First-principles data

r2SCAN+rVV10 run on Cs3Ho3NpS8 [#166] finished: effective density of valence states at 300 K = 4.6e+19 per cm³, distance to the next valence band of its spin = 0.05 eV, distance to the valence top of the other spin = 0.60 eV
r²SCAN run on MgNbRuIr [#216] finished: absorption of a small sphere in water (400 to 700 nm) = 6.8 μm²/μm³, absorption of a small sphere in water (700 to 1350 nm) = 2.7 μm²/μm³
r2SCAN+U+rVV10 run on WF5 [C2/c] finished: magnetisation = 0.15 T
r2SCAN+rVV10 run on C7H3Br2NO5 [#14] finished: mean Bader charge (C) = 0.41 e, mean Bader charge (H) = 0.48 e, mean Bader charge (O) = -0.93 e, mean Bader charge (N) = 0.31 e, mean Bader charge (Br) = 0.00 e
r²SCAN run on brownmillerite Sr2In2O5 [#46] finished: bulk modulus = 111 GPa
r²SCAN run on Ti8CoGa2 [#71] finished: states at the Fermi level per eV per atom of its element (Ti 3d) = 0.66, states at the Fermi level per eV per atom of its element (Co 3d) = 0.38, states at the Fermi level per eV per atom of its element (Ga 4s) = 0.010, states at the Fermi level per eV per atom of its element (Ga 4p) = 0.16
r²SCAN run on Ca4IrGa [#15] finished: resistivity times mean free path along worst axis = 49.4 ×10⁻¹⁶ Ω m²
r2SCAN+rVV10 run on Cs2LiScBi2 [#72] finished: electrons per atom (filled shells, Cs 5p) = 6.0, band centre from the valence band top (filled shells, Cs 5p) = -9.63 eV, electrons per atom (filled shells, Sc 3d) = 1.6, band centre from the valence band top (filled shells, Sc 3d) = -1.15 eV, electrons per atom (filled shells, Bi 6s) = 1.7, band centre from the valence band top (filled shells, Bi 6s) = -9.89 eV